First-principles data

r²SCAN+rVV10 on r²SCAN geometries run on silicon (111) terminated atop every surface silicon atom by hydrogen, with 5.2 hydrogen per nm² exchanged for fluorine, one impact of a neutral 50 eV Ar atom, normal incidence, impact parameter 1.28 Å to F (1.6 Å above the top) and 1.25 Å to Si (0.1 Å below the top), slab at 0 K, at the instant of peak force on the projectile (remark: not checked against measurements; one trajectory, not a mean) finished: potential energy (relative to the slab at rest and the projectile far away) = 24.55 eV
DFT (r2SCAN) run on α-cristobalite SiO2(101) bearing 4.9 single silanols per nm² plus 2.5 added HF per nm², one impact of a neutral 25 eV Ar atom, at normal incidence, lateral offsets 1.30 Å from O (1.1 Å down from the top) and 0.26 Å from Si (2.1 Å down from the top), surface at 0 K, at F_max on the projectile (remark: not checked against measurements; one trajectory, not a mean) finished: potential energy (relative to the slab at rest and the projectile far away) = 13.12 eV
DFT (r2SCAN) run on fluorinated m-HfO2(-111) slab with F coverage of 18.3 nm⁻², one impact of a neutral 5 eV Cl atom, impinging along the normal, aimed 0.1 Å from the highest Hf, with the line 0.54 Å from an F atom 1.8 Å over the top and 0.10 Å from an Hf atom in the top level, surface at 0 K, at maximum projectile force (remark: not checked against measurements; one trajectory, not a mean) finished: potential energy (relative to the slab at rest and the projectile far away) = 2.11 eV
RPBE on r²SCAN geometries run on β-Si3N4(0001) surface with 6.0 NH2/nm² and 6.0 NH/nm², one impact of a neutral 50 eV Ar atom, incident along the normal, on a line that passes 1.55 Å from H 0.1 Å above the top and 0.40 Å from H 0.8 Å below the top, slab at 0 K, at the moment of the greatest force on the projectile (remark: not checked against measurements; one trajectory, not a mean) finished: potential energy (relative to the slab at rest and the projectile far away) = 15.65 eV
RPBE on r²SCAN geometries run on TiN(111), with a full layer of NH in the places of the next N, one impact of a neutral 25 eV Ar atom, incident along the normal, on a line that passes 1.44 Å from H 1.0 Å above the top and 1.54 Å from H 1.0 Å above the top, slab at 0 K, at the moment of the greatest force on the projectile (remark: not checked against measurements; one trajectory, not a mean) finished: potential energy (relative to the slab at rest and the projectile far away) = 17.77 eV